First-principles data

formula	symmetry	system	method	remark	result
cubic yttrium oxide	Ia$\bar{3}$	Fe–vacancy pair moving on the Y sublattice, path: the lowest for long-range travel, charge -3	DFT-PBEsol	a rival form or path lies close; the supercell may bias an open shell's anisotropy; not checked against measurements	biaxial strain sensitivity of the activation energy for migration, (001) plane, tension positive, signed minimum over orientations -80 meV/%; dE_m/dε for in-plane biaxial strain, (001) plane (ε > 0 in tension, max. over orientations) 182 meV/%; min. dE_m/dε over orientations (uniaxial stress ∥ [110], tensile ε > 0) -94 meV/%; maximum strain derivative of the migration barrier over orientations, uniaxial stress along [110] (tensile strain positive) 105 meV/%
rutile tin dioxide	P4$_2$/mnm	interstitial Co diffusion, path: the lowest for long-range travel along one line, charge +3	DFT-HSE06	a change of spin could lower the barrier; the supercell may bias an open shell's anisotropy; not checked against measurements	strain derivative of the migration barrier for biaxial strain in the (001) plane (tensile positive) -85 meV/%; slope of the hopping barrier versus tensile strain for uniaxial loading along [100] -18 meV/%
4H-silicon carbide	-	S–vacancy pair moving on the Si sublattice, path: the lowest for long-range travel within one plane, charge +1	DFT-r2SCAN	a rival form or path lies close; the supercell may bias an open shell's anisotropy; not checked against measurements	strain derivative of the migration barrier for biaxial strain in the (001) plane (tensile positive) -237 meV/%; min. dE_m/dε over orientations (uniaxial stress ∥ [100], tensile ε > 0) -193 meV/%; maximum strain derivative of the migration barrier over orientations, uniaxial stress along [100] (tensile strain positive) 80 meV/%
zircon-type hafnium silicate	-	interstitial Ru diffusion, path: the lowest for long-range travel along one line, charge +2	DFT-PBEsol	a change of spin could lower the barrier; the supercell may bias an open shell's anisotropy; not checked against measurements	strain derivative of the migration barrier for biaxial strain in the (001) plane (tensile positive) -239 meV/%; slope of the hopping barrier versus tensile strain for uniaxial loading along [100] -113 meV/%
orthorhombic disilicon dinitride oxide (Si$_2$N$_2$O)	Cmc2$_1$	interstitial Cr diffusion, path: the lowest for long-range travel along one line, charge +1	DFT-HSE06	the supercell may bias an open shell's anisotropy; not checked against measurements	strain derivative of the migration barrier for biaxial strain in the (001) plane (tensile positive) -84 meV/%; slope of the hopping barrier versus tensile strain for uniaxial loading along [100] 5 meV/%